Relaxed structures from a DFT study of Mg on Ti's site in TiO2 (P42/mnm)

They can include metastable forms and reference structures, such as a clean host or a free molecule. Learned potentials proposed many of the starting structures, and made any amorphous part.

A periodic cell (MgO96Ti47, charge -2), relaxed in HSE06:
144
Lattice="0 9.1924 8.8595 9.1924 0 -8.8595 0 9.1924 -8.8595" pbc="T T T"
O 7.779 7.783 -14.757
O 8.302 5.493 -13.291
Ti 6.93 6.917 -13.303
O 5.491 8.305 -13.291
O 8.303 10.087 -13.264
Ti 9.174 4.563 -11.809
O 7.784 7.783 -11.808
Ti 4.539 9.134 -11.815
O 6.004 10.603 -11.807
O 7.79 12.388 -11.806
Ti 9.173 13.775 -11.812
O 8.301 5.489 -10.332
Ti 6.871 6.868 -10.342
O 5.485 8.296 -10.331
O 3.704 10.082 -10.34
O 8.29 10.085 -10.327
Ti 6.928 11.416 -10.341
O 5.487 12.899 -10.338
O 8.302 14.681 -10.342
O 7.794 3.176 -8.86
O 6.008 6.007 -8.859
O 3.176 7.802 -8.86
O 7.79 7.785 -8.859
Ti 4.583 9.169 -8.859
O 5.997 10.597 -8.859
O 7.791 12.391 -8.859
Ti 4.633 13.736 -8.86
Ti 9.154 13.758 -8.858
Ti 6.979 2.279 -7.385
O 5.482 3.709 -7.378
O 3.705 5.481 -7.378
O 8.301 5.489 -7.387
Ti 6.869 6.863 -7.385
Ti 2.203 6.951 -7.386
O 5.484 8.296 -7.388
O 3.704 10.082 -7.379
O 8.29 10.085 -7.391
Ti 6.928 11.418 -7.377
Ti 2.283 11.468 -7.409
O 5.487 12.899 -7.38
O 8.302 14.681 -7.377
Ti 6.901 16.11 -7.416
O 8.263 0.935 -7.277
O 0.923 8.265 -7.276
Ti 4.581 4.627 -5.967
O 5.979 1.416 -5.887
O 3.189 3.191 -5.905
O 7.78 3.218 -5.892
Ti 9.18 4.568 -5.907
O 1.412 5.982 -5.887
O 6.001 6.003 -5.91
O 3.212 7.781 -5.892
O 7.785 7.783 -5.911
Ti 4.538 9.132 -5.904
Ti 0.01 9.238 -5.93
O 1.414 10.607 -5.902
O 6.003 10.603 -5.912
O 3.198 12.391 -5.891
O 7.79 12.388 -5.913
Ti 4.631 13.832 -5.915
Ti 9.17 13.772 -5.906
O 5.995 15.189 -5.892
O 8.303 10.087 -4.455
Ti 2.356 11.543 -4.454
Ti 6.815 11.518 -4.45
O 3.702 0.892 -4.427
Ti 6.82 2.329 -4.407
Ti 2.356 2.353 -4.405
O 0.89 3.703 -4.427
O 5.495 3.701 -4.423
O 3.699 5.494 -4.427
O 8.303 5.493 -4.428
Ti 2.278 6.837 -4.413
Ti 6.932 6.92 -4.423
O 0.898 8.296 -4.404
O 5.491 8.305 -4.428
O 3.702 10.084 -4.432
O 0.89 12.895 -4.433
O 5.494 12.893 -4.436
O 3.699 14.687 -4.432
Ti 2.283 16.032 -4.446
O 3.197 3.198 -2.968
O 5.995 5.997 -2.967
O 7.779 7.782 -2.962
Ti 0.01 9.197 -3.004
Ti 4.623 9.211 -2.958
O 5.979 10.608 -2.972
O 3.188 12.383 -2.954
O 7.78 12.41 -2.968
O 1.412 15.173 -2.972
O 3.212 16.974 -2.967
Ti 4.636 4.642 -2.947
O 1.409 6 -2.948
O 3.196 7.787 -2.945
O 1.405 10.597 -2.938
Ti 4.584 13.819 -2.893
O 6 15.195 -2.95
O 8.263 10.127 -1.582
O 0.924 17.457 -1.583
Ti 2.288 2.279 -1.451
O 0.892 3.707 -1.483
O 3.706 5.497 -1.482
Ti 2.355 6.912 -1.489
O 0.9 8.293 -1.463
O 5.493 8.309 -1.483
O 3.705 10.087 -1.472
Ti 2.257 11.46 -1.49
Ti 6.978 11.463 -1.475
O 0.89 12.896 -1.473
O 5.481 12.901 -1.482
O 3.706 14.673 -1.481
Ti 2.204 16.142 -1.472
Ti 6.905 6.921 -1.45
O 1.453 1.455 0
O 3.206 3.206 0
Ti 0.062 4.667 0
O 1.409 5.991 0
O 5.99 5.991 0
O 7.738 7.742 0
O 3.204 7.786 0
Ti 0.006 9.101 -0.001
Ti 4.622 9.248 0.001
Mg 9.188 9.194 0
O 1.404 10.599 0
O 6.01 10.59 0
O 3.189 12.382 0
Ti 4.55 13.717 -0.001
O 1.391 15.21 0
O 0.892 3.707 1.483
O 3.706 5.497 1.482
Ti 2.355 6.919 1.49
O 0.901 8.293 1.463
O 5.493 8.309 1.483
O 3.705 10.087 1.471
Ti 2.255 11.457 1.49
O 0.89 12.896 1.473
O 1.409 6 2.949
O 3.195 7.787 2.946
O 1.405 10.598 2.938
Ti 0.006 9.198 3.004
Ti 4.63 9.219 2.959
O 0.898 8.296 4.404
Ti 0.017 9.239 5.928
O 1.414 10.607 5.902

A periodic cell (MgO96Ti47, charge -1, net moment 1 μB), relaxed in HSE06:
144
Lattice="0 9.1924 8.8595 9.1924 0 -8.8595 0 9.1924 -8.8595" pbc="T T T"
O 7.789 7.821 -14.787
O 8.31 5.503 -13.293
O 5.493 8.306 -13.297
O 8.306 10.078 -13.26
Ti 6.994 11.418 -13.32
Ti 9.146 4.595 -11.834
O 7.791 7.791 -11.802
Ti 4.529 9.179 -11.833
O 6.005 10.597 -11.813
O 7.79 12.383 -11.818
Ti 9.131 13.792 -11.827
Ti 6.832 11.451 -10.366
O 8.299 5.492 -10.334
Ti 6.953 6.944 -10.326
O 5.488 8.3 -10.334
O 3.7 10.08 -10.344
O 8.3 10.09 -10.327
O 5.495 12.888 -10.341
O 8.303 14.682 -10.344
O 7.797 3.179 -8.85
Ti 4.544 4.703 -8.891
O 5.996 6.011 -8.858
O 3.185 7.796 -8.865
O 7.791 7.792 -8.865
Ti 4.596 9.139 -8.882
O 5.995 10.602 -8.868
O 7.786 12.393 -8.86
Ti 9.18 13.717 -8.875
O 5.992 15.179 -8.86
Ti 9.182 9.237 -8.793
Ti 6.796 2.439 -7.415
O 5.472 3.726 -7.384
O 3.7 5.497 -7.382
O 8.293 5.489 -7.385
Ti 2.256 6.949 -7.406
Ti 6.878 6.86 -7.358
O 5.487 8.302 -7.389
O 3.699 10.081 -7.375
O 8.295 10.091 -7.396
Ti 2.275 11.436 -7.387
Ti 6.859 11.531 -7.398
O 5.488 12.895 -7.382
O 8.306 14.686 -7.376
Ti 6.921 16.056 -7.392
O 8.261 0.935 -7.298
O 0.941 8.259 -7.277
O 6 1.406 -5.913
O 3.192 3.203 -5.914
O 7.788 3.193 -5.912
Ti 4.537 4.577 -5.897
O 1.421 5.977 -5.891
O 5.995 6.007 -5.912
O 3.22 7.776 -5.886
O 7.785 7.789 -5.919
Ti 4.587 9.203 -5.923
O 1.371 10.6 -5.922
O 5.998 10.602 -5.912
O 3.196 12.384 -5.896
O 7.781 12.384 -5.913
Ti 4.544 13.733 -5.901
O 6.01 15.196 -5.894
Ti 0.082 9.053 -5.826
Ti 9.148 9.143 -5.849
O 8.292 10.092 -4.455
Ti 6.936 11.506 -4.481
O 3.701 14.683 -4.452
O 3.704 0.895 -4.432
Ti 2.263 2.294 -4.381
O 0.889 3.702 -4.426
O 5.484 3.706 -4.441
O 3.708 5.486 -4.428
O 8.296 5.487 -4.432
Ti 2.393 6.877 -4.41
Ti 6.831 6.886 -4.389
O 0.914 8.277 -4.389
O 5.493 8.307 -4.425
O 3.693 10.081 -4.435
Ti 2.248 11.51 -4.395
O 0.887 12.89 -4.437
O 5.493 12.893 -4.436
Ti 2.362 16.021 -4.446
Ti 6.827 16.067 -4.431
O 3.199 3.198 -2.965
Ti 4.659 4.52 -2.962
O 5.993 5.994 -2.968
O 7.78 7.781 -2.961
Ti 4.623 9.272 -2.974
O 1.403 10.596 -2.956
O 5.98 10.607 -2.963
O 3.186 12.382 -2.963
O 7.782 12.406 -2.97
O 1.417 15.17 -2.978
O 6.003 15.198 -2.969
O 3.212 16.969 -2.979
O 1.418 5.995 -2.944
O 3.2 7.776 -2.947
Ti 0.022 9.196 -2.866
Ti 4.679 13.731 -2.911
O 8.275 10.113 -1.58
O 0.932 17.448 -1.589
O 0.89 3.705 -1.478
O 3.707 5.49 -1.472
Ti 2.292 6.869 -1.51
O 0.903 8.3 -1.469
O 5.491 8.308 -1.477
O 3.707 10.093 -1.472
Ti 6.991 11.392 -1.48
O 0.891 12.896 -1.473
O 5.48 12.915 -1.478
O 3.707 14.684 -1.494
Ti 2.202 16.089 -1.502
Ti 2.309 2.317 -1.418
Ti 6.932 6.94 -1.436
Ti 2.339 11.527 -1.435
O 1.444 1.456 0.007
O 3.207 3.205 -0.005
Ti 0.051 4.611 -0.015
Ti 4.561 4.662 0.003
O 1.403 5.998 0
O 3.199 7.792 0.006
O 7.742 7.752 0.007
Ti 4.61 9.163 -0.018
O 1.408 10.602 0
O 6.022 10.59 0.013
O 3.189 12.394 -0.009
O 1.401 15.208 -0.005
Mg 0.035 18.357 -0.012
O 0.894 3.714 1.478
O 3.703 5.492 1.476
Ti 2.303 6.958 1.472
O 0.899 8.302 1.469
O 5.481 8.301 1.478
O 3.707 10.095 1.476
Ti 2.295 11.449 1.518
O 0.892 12.899 1.471
Ti 0.019 4.625 2.932
O 1.402 6 2.942
O 3.191 7.788 2.941
Ti 4.635 9.22 2.932
O 1.41 10.606 2.946
Ti 0.064 13.846 2.941
O 0.887 8.299 4.404
Ti 0.033 9.162 5.928
O 1.41 10.601 5.894

A periodic cell (MgO96Ti47), relaxed in HSE06:
144
Lattice="0 9.1924 8.8595 9.1924 0 -8.8595 0 9.1924 -8.8595" pbc="T T T"
O 7.764 7.753 -14.768
O 8.307 5.5 -13.259
O 5.508 8.307 -13.287
O 8.293 10.096 -13.262
Ti 6.934 6.932 -13.204
Ti 9.182 9.27 -11.855
Ti 9.137 4.532 -11.817
O 7.789 7.792 -11.8
Ti 4.528 9.121 -11.804
O 6.022 10.63 -11.806
O 7.797 12.465 -11.789
Ti 6.893 11.578 -10.379
O 8.299 5.482 -10.329
Ti 6.885 6.921 -10.285
O 5.5 8.312 -10.332
O 3.71 10.084 -10.344
O 8.302 10.113 -10.332
O 5.484 12.897 -10.329
O 8.302 15.338 -9.764
O 8.002 16.544 -9.03
O 7.817 3.156 -8.864
Ti 9.182 4.573 -8.924
O 6.008 6.009 -8.86
O 3.195 7.802 -8.867
O 7.781 7.79 -8.861
Ti 4.658 9.301 -8.88
O 1.452 10.616 -8.861
O 6.006 10.613 -8.858
O 7.785 12.465 -8.863
Ti 4.644 4.56 -8.849
Ti 6.987 2.157 -7.401
O 5.482 3.705 -7.387
O 3.736 5.499 -7.367
O 8.294 5.487 -7.412
Ti 6.897 6.927 -7.384
Ti 2.372 6.956 -7.409
O 5.508 8.303 -7.391
O 3.714 10.075 -7.38
O 8.305 10.102 -7.39
Ti 2.26 11.43 -7.391
Ti 6.856 11.604 -7.371
O 5.487 12.897 -7.384
O 8.246 0.838 -7.332
O 0.954 8.24 -7.262
O 8.28 14.656 -7.277
Ti 6.807 15.946 -7.26
Ti 9.106 4.55 -6.034
Ti 0.027 9.101 -5.951
O 5.991 1.408 -5.886
O 3.183 3.188 -5.905
O 7.797 3.198 -5.916
Ti 4.66 4.626 -5.942
O 1.433 5.979 -5.863
O 6.023 5.997 -5.915
O 3.247 7.788 -5.873
O 7.798 7.776 -5.916
Ti 4.633 9.141 -5.941
Ti 9.167 9.273 -5.889
O 1.412 10.589 -5.905
O 5.994 10.606 -5.914
O 3.198 12.355 -5.898
O 7.779 12.378 -5.893
Ti 4.487 13.765 -5.867
O 5.976 15.168 -5.884
O 8.293 10.079 -4.456
Ti 6.864 11.53 -4.477
O 0.928 12.855 -4.499
Ti 6.826 2.272 -4.432
O 0.891 3.689 -4.398
O 5.485 3.688 -4.437
O 3.714 5.492 -4.417
O 8.341 5.476 -4.436
Ti 2.337 6.885 -4.391
Ti 7.018 6.864 -4.434
O 0.897 8.302 -4.405
O 5.499 8.306 -4.419
O 3.709 10.076 -4.428
Ti 2.372 11.412 -4.434
O 5.481 12.884 -4.427
O 3.687 14.671 -4.437
Ti 0.171 13.664 -3.142
O 3.193 3.173 -2.964
Ti 4.509 4.524 -2.962
O 6.03 5.93 -2.986
O 7.742 7.762 -2.971
Ti 4.652 9.211 -3.01
O 5.971 10.593 -2.958
O 3.162 12.39 -2.952
O 7.786 12.39 -2.956
O 1.402 15.165 -2.981
O 6.004 15.203 -2.955
O 3.237 16.964 -2.976
O 1.415 6.012 -2.944
O 3.206 7.799 -2.935
Ti 9.164 9.111 -2.916
O 1.394 10.627 -2.942
Ti 4.611 13.806 -2.898
O 8.252 10.057 -1.556
O 0.968 17.438 -1.621
Ti 2.248 2.239 -1.454
O 0.895 3.693 -1.482
O 3.705 5.483 -1.493
Ti 6.577 6.849 -1.521
Ti 2.217 6.947 -1.503
O 0.9 8.312 -1.465
O 5.484 8.339 -1.46
O 3.685 10.111 -1.464
Ti 2.39 11.43 -1.467
Ti 6.958 11.371 -1.472
O 5.482 12.9 -1.477
O 0.771 13.046 -1.464
O 3.715 14.681 -1.488
Ti 2.268 16.083 -1.455
O 3.186 3.188 -0.004
Ti 4.477 4.591 0.006
O 1.403 5.999 -0.004
O 5.895 6.023 0.034
O 3.212 7.8 0.007
Ti 0.008 9.288 -0.003
O 1.391 10.637 -0.005
O 6.004 10.59 -0.006
O 3.173 12.404 0.002
O 1.474 15.192 0.045
Mg 0.078 18.32 -0.021
Ti 4.545 9.16 0.063
Ti 0.065 13.751 0.114
O 0.893 3.696 1.468
O 3.669 5.463 1.494
Ti 2.21 6.925 1.464
O 0.901 8.307 1.458
O 5.532 8.31 1.46
O 3.71 10.095 1.484
Ti 2.371 11.512 1.512
O 0.906 12.92 1.509
O 1.4 6.012 2.941
O 3.211 7.791 2.945
O 1.41 10.606 2.943
Ti 4.595 9.15 2.996
Ti 0.074 13.892 3.007
Ti 2.243 6.897 4.39
O 0.896 8.287 4.4
O 3.707 10.071 4.426
Ti 2.273 11.472 4.444
O 1.405 10.595 5.9

A periodic cell (MgO96Ti47, charge -1, net moment 1 μB), relaxed in HSE06:
144
Lattice="0 9.1924 8.8595 9.1924 0 -8.8595 0 9.1924 -8.8595" pbc="T T T"
O 7.765 7.751 -14.76
O 8.306 5.492 -13.259
O 8.289 10.095 -13.258
Ti 6.911 6.953 -13.198
O 5.537 8.277 -13.217
Ti 4.554 9.151 -11.873
Ti 9.146 4.538 -11.824
O 7.802 7.783 -11.785
Ti 9.171 9.27 -11.85
O 6.018 10.628 -11.806
O 7.79 12.467 -11.788
Ti 6.884 11.583 -10.374
O 8.3 5.484 -10.324
Ti 6.883 6.925 -10.279
O 5.503 8.307 -10.314
O 3.702 10.089 -10.329
O 8.295 10.108 -10.334
O 5.473 12.888 -10.332
O 8.305 15.34 -9.773
O 7.995 16.543 -9.038
O 7.815 3.157 -8.865
Ti 4.636 4.558 -8.85
O 6.007 6.005 -8.853
O 3.192 7.804 -8.863
O 7.783 7.788 -8.852
Ti 4.642 9.278 -8.918
O 1.443 10.617 -8.853
O 6.005 10.614 -8.855
O 7.777 12.463 -8.864
Ti 7.013 2.192 -7.398
O 5.479 3.706 -7.386
O 3.73 5.499 -7.364
O 8.293 5.49 -7.409
Ti 2.351 6.937 -7.416
Ti 6.889 6.936 -7.385
O 5.505 8.298 -7.386
O 3.706 10.076 -7.376
O 8.302 10.102 -7.387
Ti 2.27 11.416 -7.384
Ti 6.841 11.58 -7.375
O 5.48 12.894 -7.379
O 8.248 0.844 -7.328
O 0.944 8.238 -7.264
O 8.282 14.658 -7.283
Ti 6.808 15.944 -7.259
Ti 9.139 4.58 -6.044
Ti 0.022 9.101 -5.951
O 6.001 1.423 -5.887
O 3.18 3.189 -5.901
O 7.799 3.203 -5.91
Ti 4.657 4.631 -5.94
O 1.427 5.976 -5.864
O 6.019 5.994 -5.912
O 3.238 7.786 -5.875
O 7.799 7.777 -5.913
Ti 4.601 9.118 -5.948
Ti 9.167 9.268 -5.889
O 1.406 10.587 -5.902
O 5.995 10.609 -5.914
O 3.193 12.36 -5.895
O 7.779 12.38 -5.894
Ti 4.489 13.763 -5.866
O 5.969 15.172 -5.876
O 8.291 10.08 -4.455
Ti 6.857 11.527 -4.481
O 0.925 12.856 -4.495
O 3.672 0.913 -4.365
Ti 6.831 2.288 -4.442
O 0.883 3.694 -4.396
O 5.478 3.688 -4.433
O 3.708 5.49 -4.418
O 8.335 5.481 -4.434
Ti 2.3 6.87 -4.389
Ti 7.011 6.865 -4.431
O 0.893 8.299 -4.405
O 5.496 8.305 -4.425
O 3.703 10.079 -4.433
Ti 2.369 11.413 -4.427
O 5.478 12.884 -4.428
O 3.688 14.671 -4.433
Ti 0.166 13.671 -3.143
O 3.177 3.188 -2.951
Ti 4.494 4.527 -2.964
O 6.027 5.927 -2.986
O 7.741 7.766 -2.974
Ti 4.663 9.221 -3.008
O 5.972 10.597 -2.961
O 3.158 12.394 -2.955
O 7.783 12.392 -2.953
O 1.398 15.168 -2.978
O 3.225 16.958 -2.974
O 1.413 6.013 -2.941
O 3.198 7.798 -2.939
Ti 9.149 9.12 -2.913
O 1.388 10.627 -2.945
Ti 4.611 13.818 -2.897
O 6.011 15.187 -2.94
O 8.244 10.057 -1.553
O 0.962 17.444 -1.616
O 0.894 3.696 -1.477
O 3.706 5.489 -1.49
Ti 6.565 6.846 -1.517
Ti 2.253 6.984 -1.497
O 0.905 8.319 -1.46
O 5.479 8.332 -1.482
O 3.684 10.115 -1.486
Ti 2.404 11.419 -1.469
Ti 6.969 11.401 -1.466
O 5.477 12.896 -1.474
O 0.755 13.056 -1.469
O 3.717 14.684 -1.487
Ti 2.27 16.105 -1.479
Ti 2.25 2.233 -1.445
Ti 0.033 4.62 -0.072
O 3.18 3.19 0.002
Ti 4.478 4.589 0.009
O 1.4 5.997 -0.003
O 5.903 5.993 0.025
O 3.207 7.79 0.008
Ti 0.018 9.298 -0.002
O 1.373 10.647 -0.016
O 6.004 10.6 -0.006
O 3.162 12.42 -0.007
O 1.472 15.191 0.043
Mg 0.069 18.322 -0.018
Ti 4.597 9.192 0.096
Ti 0.062 13.753 0.113
O 5.606 8.28 1.37
O 3.673 10.131 1.412
O 0.893 3.698 1.471
O 3.67 5.464 1.494
Ti 2.236 6.947 1.47
O 0.902 8.313 1.459
Ti 2.369 11.522 1.518
O 0.896 12.92 1.505
O 1.39 6.006 2.943
O 3.196 7.775 2.94
Ti 4.615 9.177 2.942
O 1.406 10.606 2.946
Ti 0.046 13.872 3.016
Ti 2.256 6.913 4.391
O 0.895 8.293 4.402
Ti 2.284 11.445 4.454
O 1.385 10.604 5.913

A periodic cell (MgO96Ti47), relaxed in HSE06:
144
Lattice="0 9.1924 8.8595 9.1924 0 -8.8595 0 9.1924 -8.8595" pbc="T T T"
O 7.78 7.779 -14.757
Ti 9.17 9.187 -14.784
O 8.3 5.491 -13.289
O 5.492 8.299 -13.289
O 8.296 10.085 -13.261
Ti 9.187 4.578 -11.811
O 7.787 7.784 -11.799
Ti 4.573 9.165 -11.811
O 5.999 10.595 -11.804
O 7.788 12.384 -11.804
O 8.299 5.489 -10.329
Ti 6.914 6.914 -10.342
O 5.489 8.296 -10.329
O 3.703 10.081 -10.338
O 8.294 10.09 -10.324
Ti 6.93 11.436 -10.341
O 5.488 12.893 -10.336
O 8.3 14.678 -10.338
O 7.798 3.18 -8.856
Ti 4.629 4.617 -8.856
O 6.003 6.001 -8.856
O 3.179 7.8 -8.857
O 7.79 7.786 -8.857
Mg -0.001 9.193 -8.856
Ti 4.595 9.191 -8.857
O 1.453 10.645 -8.856
O 5.994 10.592 -8.857
O 3.206 12.396 -8.856
O 7.79 12.389 -8.857
Ti 4.634 13.755 -8.858
Ti 9.17 13.768 -8.856
O 5.986 15.176 -8.856
O 7.737 16.929 -8.856
Ti 6.949 2.238 -7.384
O 5.485 3.707 -7.375
O 3.708 5.484 -7.375
O 8.299 5.488 -7.384
Ti 6.909 6.911 -7.372
Ti 2.227 6.959 -7.384
O 5.489 8.296 -7.384
O 3.703 10.081 -7.375
O 8.294 10.09 -7.39
Ti 6.936 11.436 -7.373
Ti 2.278 11.474 -7.406
O 5.488 12.892 -7.377
O 8.3 14.678 -7.375
Ti 6.906 16.103 -7.407
O 8.259 0.931 -7.273
O 0.929 8.261 -7.273
Ti 4.581 4.603 -5.961
O 5.977 1.41 -5.887
O 3.191 3.191 -5.904
O 7.78 3.214 -5.886
Ti 9.176 4.571 -5.903
O 1.41 5.977 -5.887
O 6.001 6 -5.904
O 3.214 7.781 -5.886
O 7.787 7.784 -5.914
Ti 4.583 9.178 -5.903
O 1.41 10.602 -5.896
O 5.999 10.594 -5.909
O 3.199 12.389 -5.887
O 7.788 12.382 -5.909
Ti 4.589 13.759 -5.904
O 5.993 15.184 -5.887
O 8.297 10.087 -4.453
Ti 2.299 2.289 -4.411
Ti 6.861 2.339 -4.406
O 0.891 3.698 -4.424
O 5.494 3.695 -4.422
O 3.697 5.494 -4.423
O 8.3 5.49 -4.424
Ti 2.334 6.885 -4.409
Ti 6.868 6.862 -4.408
O 0.898 8.292 -4.401
O 5.492 8.3 -4.424
O 3.699 10.082 -4.429
Ti 2.295 11.481 -4.438
Ti 6.88 11.532 -4.448
O 0.89 12.889 -4.429
O 5.496 12.888 -4.433
O 3.697 14.685 -4.43
Ti 2.329 16.059 -4.445
Ti 6.869 16.05 -4.446
O 3.198 3.197 -2.967
O 5.993 5.992 -2.967
O 7.78 7.78 -2.956
Ti 0.003 9.189 -2.993
Ti 4.633 9.221 -2.951
O 5.977 10.602 -2.967
O 7.781 12.406 -2.968
Ti 0.017 13.806 -2.951
O 1.41 15.168 -2.967
O 3.214 16.972 -2.968
Ti 4.583 4.58 -2.946
O 1.405 5.995 -2.944
O 3.194 7.784 -2.944
Ti 9.174 9.19 -2.929
O 1.407 10.597 -2.943
O 3.191 12.383 -2.949
Ti 4.585 13.795 -2.892
O 6.001 15.192 -2.95
O 8.26 10.124 -1.58
O 0.928 17.453 -1.581
O 0.89 3.701 -1.479
O 3.699 5.49 -1.478
Ti 2.311 6.879 -1.483
O 0.902 8.291 -1.462
O 5.489 8.301 -1.479
O 3.704 10.087 -1.469
Ti 6.953 11.435 -1.469
Ti 2.308 11.505 -1.474
O 0.895 12.895 -1.47
O 5.486 12.9 -1.478
O 3.708 14.676 -1.478
Ti 2.222 16.144 -1.47
Ti 2.282 2.282 -1.444
Ti 6.91 6.914 -1.447
Ti 0.002 4.612 0.003
O 1.405 5.988 0.003
O 3.203 7.785 0.003
Ti 0.058 9.17 0.005
Ti 4.575 9.186 0.002
O 1.405 10.594 0.003
O 6.012 10.586 0.003
O 3.188 12.379 0.003
O 1.391 15.206 0.003
O 0.889 3.701 1.485
O 3.699 5.49 1.484
Ti 2.321 6.868 1.489
O 0.901 8.292 1.468
O 5.489 8.3 1.485
O 3.704 10.086 1.475
Ti 2.304 11.499 1.485
O 0.896 12.895 1.476
O 1.408 10.597 2.949
O 1.406 5.995 2.95
O 3.195 7.783 2.95
Ti 0.008 9.178 2.998
Ti 4.625 9.211 2.957
Ti 0.03 13.816 2.956
O 0.897 8.292 4.408
O 3.698 10.081 4.435
O 1.41 10.601 5.902

A periodic cell (MgO96Ti47, charge -2), relaxed in HSE06:
144
Lattice="0 9.1924 8.8595 9.1924 0 -8.8595 0 9.1924 -8.8595" pbc="T T T"
O 7.78 7.775 -14.758
Ti 9.164 9.145 -14.782
O 8.304 5.487 -13.288
O 5.491 8.298 -13.289
O 8.296 10.085 -13.262
O 7.788 7.784 -11.794
Ti 4.554 9.161 -11.819
O 5.999 10.594 -11.803
O 7.786 12.382 -11.806
O 8.304 5.486 -10.33
Ti 6.939 6.93 -10.346
O 5.488 8.294 -10.328
O 3.701 10.073 -10.339
O 8.292 10.089 -10.319
Ti 6.843 11.45 -10.349
O 5.487 12.886 -10.34
O 8.302 14.675 -10.339
O 7.803 3.172 -8.857
Ti 4.643 4.663 -8.851
O 6.004 6 -8.856
O 3.183 7.792 -8.857
O 7.789 7.783 -8.857
Ti 4.572 9.133 -8.86
Mg 0.005 9.188 -8.856
Ti 9.186 9.28 -8.851
O 1.455 10.641 -8.856
O 5.99 10.596 -8.857
O 3.204 12.391 -8.857
O 7.784 12.391 -8.855
Ti 9.136 13.714 -8.859
O 5.988 15.175 -8.856
O 7.74 16.927 -8.856
Ti 6.986 2.244 -7.387
O 5.488 3.708 -7.376
O 3.713 5.48 -7.375
O 8.303 5.486 -7.384
Ti 2.216 6.934 -7.38
Ti 6.934 6.915 -7.366
O 5.489 8.295 -7.385
O 3.701 10.073 -7.374
O 8.294 10.088 -7.393
Ti 2.283 11.455 -7.398
Ti 6.833 11.486 -7.372
O 5.487 12.885 -7.376
O 8.302 14.676 -7.374
Ti 6.902 16.094 -7.407
O 8.268 0.926 -7.273
O 0.93 8.257 -7.275
Ti 4.603 4.564 -5.962
O 5.981 1.408 -5.889
O 3.194 3.187 -5.907
O 7.781 3.209 -5.885
O 1.414 5.973 -5.889
O 6.006 5.999 -5.903
O 3.214 7.774 -5.885
O 7.788 7.784 -5.919
Ti 4.583 9.181 -5.902
Ti 9.172 9.189 -5.853
O 1.414 10.6 -5.894
O 5.996 10.595 -5.912
O 3.198 12.386 -5.891
O 7.783 12.383 -5.909
Ti 4.545 13.743 -5.904
O 5.996 15.184 -5.889
O 8.295 10.088 -4.455
Ti 6.836 16.029 -4.451
Ti 2.365 16.056 -4.451
Ti 6.909 2.347 -4.413
O 5.495 3.695 -4.424
O 3.701 5.489 -4.422
O 8.303 5.487 -4.423
Ti 6.837 6.843 -4.402
Ti 2.388 6.866 -4.41
O 0.891 8.295 -4.401
O 5.492 8.299 -4.425
O 3.702 10.078 -4.429
Ti 2.259 11.461 -4.424
Ti 6.919 11.549 -4.445
O 0.89 12.888 -4.429
O 5.493 12.889 -4.429
O 3.697 14.681 -4.435
O 3.198 3.193 -2.966
Ti 0.024 4.618 -2.955
O 5.995 5.991 -2.966
O 7.78 7.775 -2.955
Ti 0.005 9.179 -3
Ti 4.653 9.253 -2.955
O 5.982 10.601 -2.964
O 7.782 12.4 -2.97
Ti 0.005 13.81 -2.954
O 1.413 15.163 -2.965
O 6.004 15.191 -2.951
O 3.214 16.966 -2.97
Ti 4.577 4.55 -2.937
O 1.404 5.993 -2.943
O 3.191 7.779 -2.945
O 1.408 10.598 -2.947
O 3.192 12.379 -2.947
Ti 4.618 13.754 -2.888
O 8.271 10.116 -1.58
O 0.931 17.445 -1.58
O 0.892 3.701 -1.479
O 3.707 5.483 -1.476
Ti 2.267 6.96 -1.481
O 0.904 8.296 -1.467
O 5.49 8.301 -1.477
O 3.71 10.086 -1.468
Ti 6.993 11.427 -1.474
Ti 2.329 11.526 -1.462
O 0.892 12.892 -1.469
O 5.488 12.902 -1.479
O 3.71 14.674 -1.478
Ti 2.215 16.089 -1.471
Ti 2.296 2.279 -1.432
Ti 6.917 6.919 -1.448
Ti 0.04 4.622 -0.003
Ti 4.559 4.646 0.003
O 1.403 5.991 0.002
O 3.197 7.785 0.002
Ti 4.614 9.21 -0.002
O 1.404 10.597 0.003
O 6.018 10.58 0.003
O 3.185 12.375 0.002
O 1.399 15.205 0.003
O 0.891 3.701 1.486
O 3.706 5.483 1.481
Ti 2.264 6.969 1.483
O 0.903 8.297 1.469
O 5.489 8.299 1.484
O 3.708 10.086 1.475
Ti 2.32 11.501 1.495
O 0.892 12.893 1.476
O 1.402 5.994 2.95
O 1.409 10.599 2.95
Ti 0.028 13.823 2.948
Ti 0.02 4.605 2.951
O 3.188 7.78 2.951
Ti 4.656 9.245 2.957
O 0.891 8.294 4.408
O 3.702 10.077 4.435
O 0.892 12.889 4.435
Ti 2.265 11.47 4.457
Ti 0.005 9.143 5.936
O 1.414 10.599 5.9
